Calculations on rhombohedral Sr2Ag6Ga3 (R-3c, #167) with r2SCAN meta-GGA yield a density of states at the Fermi level of 0.27 per eV per atom.
With r2SCAN meta-GGA, we obtain for tetragonal MgCuZn (P-4m2, #115) a density of states at the Fermi level of 0.24 per eV per atom.
With r2SCAN meta-GGA, we obtain for hexagonal CaGaAl (P63mc, #186) a density of states at the Fermi level of 0.11 per eV per atom.
With r2SCAN meta-GGA, we obtain for tetragonal Sr2Pd4ZnSn3 (P-4m2, #115) a density of states at the Fermi level of 0.48 per eV per atom.
With r2SCAN meta-GGA, we obtain for hexagonal Ag4Zn3 (P6/mmm, #191) a density of states at the Fermi level of 0.36 per eV per atom.
With r2SCAN meta-GGA, we obtain for Mg2MnAl3S8 (R-3m) a density of states at the Fermi level of 0.14 per eV per atom.
With r2SCAN meta-GGA, we obtain for tetragonal Ba2MgIn7 (P-4m2, #115) a density of states at the Fermi level of 0.27 per eV per atom.
With r2SCAN meta-GGA, we obtain for Mg4Zn3Sn (P4/mmm) a density of states at the Fermi level of 0.34 per eV per atom.
With r2SCAN+rVV10, we obtain for monoclinic Sr2YTe3 (C2/m, #12) a density of states at the Fermi level of 0.38 per eV per atom.
Calculations on orthorhombic BaPtZn3 (Imma, #74) with r2SCAN meta-GGA yield a density of states at the Fermi level of 0.59 per eV per atom.
Calculations on tetragonal V2FeRu3 (P4/mmm, #123) with r2SCAN meta-GGA yield a density of states at the Fermi level of 0.77 per eV per atom.
With r2SCAN meta-GGA, we obtain for tetragonal ScSbSe (P4/nmm, #129) a density of states at the Fermi level of 0.40 per eV per atom.
Calculations on tetragonal Ba2Pt3InSn4 (P-4m2, #115) with r2SCAN meta-GGA yield a density of states at the Fermi level of 0.40 per eV per atom.
With r2SCAN meta-GGA, we obtain for orthorhombic Sr3Mg4Ge4 (Immm, #71) a density of states at the Fermi level of 0.098 per eV per atom.
With r2SCAN meta-GGA, we obtain for rhombohedral Sc8P3Te3Se (R-3m, #166) a density of states at the Fermi level of 0.46 per eV per atom.
With r2SCAN meta-GGA, we obtain for tetragonal Mg2MoPt9 (P4/mmm, #123) a density of states at the Fermi level of 0.70 per eV per atom.